Calculations on an O atom (bonded to 3 Ga; 3.17 Å from the defect) at interstitial H (charge -1; as a hydroxyl; nearest metals Ga at 2.4 Å, Zn at 2.4 Å, Ga at 2.5 Å, Ga at 2.5 Å and In at 2.8 Å) in non-crystalline In–Ga–Zn oxide with [In]:[Ga]:[Zn] = 1:4:1 with DFT (r2SCAN) (remark: such values missed their lab check; a learned potential made the glass; metals trap two of the electrons, and in HSE06 such forms are almost never as stable as charge +1) yield a C_Q (e²qQ/h) of ¹⁷O of 5.39 MHz and a quadrupole asymmetry parameter η of 0.19. With r2SCAN+rVV10, we obtain for the sulfur vacancy with added NH near the interface of amorphous HfO₂ on monolayer MoS₂ (z = 1.5 Å into the MoS₂ monolayer, with z = 0 at interface 1) (remark: one site in one model; the passivant doesn't stay bonded at the defect; this method missed its lab check) an O-H bond distance, charge state 0 of 0.992 Å, a harmonic O–H stretching wavenumber in charge state 0 of 3179 cm-1 and a harmonic ν(O-D) at q = 0 of 2314 cm-1. With r2SCAN with semicore states, we obtain for a Ga atom (bonded to 5 O at 1.89 to 1.97 Å) in non-crystalline In–Ga–Zn oxide with [In]:[Ga]:[Zn] = 1:2:1 (defect-free, melt-quenched sample 7) (remark: such values missed their lab check; a learned potential made the glass) a NQCC C_Q for Ga-71 of -10.7 MHz. Calculations on the entrance-channel complex of the gas-phase Al(C₂H₅)₃ + O → Al(CH₃CH)(C₂H₅)₂ + OH abstraction (triplet state) with r2SCAN-D4//ωB97X-D3(BJ) (remark: not checked against measurements) yield a relative enthalpy ΔH at 298 K (isolated reactants taken as zero) of -238.6 kJ mol⁻¹. Calculations on a surface Cu atom (bonded to 7 Cu, and to Cl of the adsorbate; 0.1 Å above the adsorbate-free surface's top heavy atom; one of 2 alike) beside the adsorbed product of the step MoO2Cl2 → MoO2Cl* + Cl* on bare Cu(110) surface (surface concentration Γ = 0.93 nm⁻²) with RPBE ΔSCF on r2SCAN+rVV10 geometries (remark: its lab check passed, but had no case like this; not fully relaxed in its magnetic state; the product may have lower forms) yield a Cu 2p3/2 core-level binding energy (CLBE, Fermi-level reference, aligned to one measured peak) of 932.41 eV and a Cu 2p3/2 CLS relative to the substrate component of -0.40 eV. With LAK on r2SCAN geometries, we obtain for an O atom (bonded to 1 In and 3 Ga; to 3 Ga without the defect; 3.13 Å from the defect) at an O vacancy with one H 4.3 Å away (charge +1; as H on metal; the missing O was bonded to 1 In and 2 Ga; the metals nearest to the vacant site are Ga at 1.9 Å, In at 2.0 Å, Ga at 2.3 Å, In at 2.9 Å and Ga at 3.5 Å) in amorphous indium-gallium oxide (1:2 In:Ga) (remark: such values missed their lab check; a learned potential made the glass) a C_Q (e²qQ/h) of ¹⁷O of -1.74 MHz. Calculations on the recoil ejection of GeBr from the surface of initially bare Ge(100), with buckled dimers (p(2×2)), then modified (added Br: 1.6 per nm²) (kick along the outward normal to the group GeBr as a whole, which has 3 Ge-Ge bonds to the surface and whose Ge lies 2.18 Å below the highest atom, 1.28 nm² cell at 0 K, one trajectory after a recoil of 6.775 eV) with r2SCAN molecular dynamics yield a kinetic energy of GeBr along the surface normal at t = 20.48 fs of 5.86 eV, a kinetic energy of GeBr along the surface normal at t = 39.89 fs of 4.32 eV, a kinetic energy of GeBr along the surface normal at t = 61.03 fs of 3.18 eV, a kinetic energy of GeBr along the surface normal at t = 89.19 fs of 2.30 eV, a kinetic energy of GeBr along the surface normal at t = 120 fs of 1.58 eV and a kinetic energy of GeBr along the surface normal at t = 158.44 fs of 0.93 eV. Calculations on Sn on C's site next to a vacancy of C in C [Fd-3m] (in its lowest form at each charge) with DD-r2SCAN yield a lowest principal elastic dipole moment at charge -2 and E_F = E_v (positive sign: defect expands the lattice) of 1.7 eV, an elastic dipole tensor, middle principal component, q = -2, E_F at VBM, positive if the defect expands the lattice of 49.4 eV and a maximum principal elastic dipole, charge -2, E_F − E_VBM = 0 (positive for expansion) of 49.4 eV.